DFT results

[RPBE + transition-state theory with a kT/h prefactor] undercoordinated C atom with three Si neighbours near the interface of 4H-SiC/SiO2 on the polar faces of the 4H-SiC, 0.8 Å into the 4H-SiC from interface 2, the C face, (000-1), of 4H-SiC against SiO2, total charge 0, reaction: among the atoms of C• + HCl, a step that breaks Cl-H and forms Si-Cl and O-H (remark: one path at one site in one model; a more direct path may be much lower; not checked against measurements): log10 kf (kf in s⁻¹, ZPE-corrected) at 125 °C = -6.7, log10 kf (kf in s⁻¹, ZPE-corrected) at 400 °C = 1.5
[r2SCAN+rVV10 + transition-state theory with a kT/h prefactor] a regular Si-O bond near the interface of SiO2 on Si(001), 0.7 Å into the amorphous SiO2 from interface 1, total charge 0, reaction: among the atoms of Si-O + H2O, a step that breaks O-H and forms Si-O and O-H (remark: one path at one site in one model; a more direct path may be much lower; the reactants have a lower arrangement; not checked against measurements): log10 kf (kf in s⁻¹, ZPE-corrected) at 125 °C = 0.4, log10 kf (kf in s⁻¹, ZPE-corrected) at 400 °C = 5.7
[r2SCAN + transition-state theory with a kT/h prefactor] an O vacancy near the interface of amorphous SiO2 on amorphous InGaZnO4 (model 2), 1.8 Å into the amorphous SiO2 from interface 2, total charge +1, reaction: H in the O vacancy → the vacancy + H on a nearby anion (remark: one path at one site in one model; not checked against measurements): log10 kf (kf in s⁻¹, ZPE-corrected) at 125 °C = -14.5, log10 kf (kf in s⁻¹, ZPE-corrected) at 400 °C = -3.1, log10(k_rev/s⁻¹) with zero-point energy correction at 125 °C = 10.8, log10(k_rev/s⁻¹) with zero-point energy correction at 400 °C = 11.9
[r2SCAN + transition-state theory with a kT/h prefactor] ordinary bond between two Si atoms near the boundary between SiO2 and Si0.75Ge0.25(001) epitaxially strained to Si, 1.6 Å into the Si0.75Ge0.25 from interface 1, total charge 0, reaction: Si-Si + H2 → Si-H + H-Si (remark: one path at one site in one model; the reactants have a lower arrangement; not checked against measurements): log10 kf (kf in s⁻¹, ZPE-corrected) at 125 °C = -5.7, log10 kf (kf in s⁻¹, ZPE-corrected) at 400 °C = 2.1
[RPBE + transition-state theory with a kT/h prefactor] an O vacancy near the interface of HfO2/SiO2 on Si(001), 0.3 Å into the Si from interface 1, the upper (001) face of Si against SiO2, total charge 0, reaction: among the atoms of Si-Si + HCl, a step that breaks Si-Si, Hf-Cl and O-H and forms Si-H, Si-Cl and Si-H (remark: one path at one site in one model; a more direct path may be much lower; an end point may not be fully relaxed; more than one step, with one saddle converged; not checked against measurements): log10 kf (kf in s⁻¹, ZPE-corrected) at 125 °C = -7.7, log10 kf (kf in s⁻¹, ZPE-corrected) at 400 °C = 1.0